B2BaO6Pb [R-3] was studied in PBEsol, where its hole mass (harmonic mean over directions) equals 2.708 m_e, its shear modulus (Hill average) equals 33.39 GPa, its Young's modulus (Hill average) equals 89.49 GPa, its elastic constant C11 equals 172.7 GPa and its elastic constant C12 equals 73.63 GPa. Within LDA, Al4AsP3 [P3m1] is found to have a hole mass (harmonic mean over directions) of 0.366 m_e, a shear modulus (Hill average) of 45.94 GPa, a Young's modulus (Hill average) of 116.7 GPa, an elastic constant C11 of 152.7 GPa and an elastic constant C12 of 57.62 GPa. Within rSCAN, AlCuInLiSe4 [I-4] is found to have a hole mass (harmonic mean over directions) of 0.697 m_e. Within SG4, Cl6IrK2Li [I4/m] (remark: doubtful) is found to have a hole mass (harmonic mean over directions) of 3.309 m_e.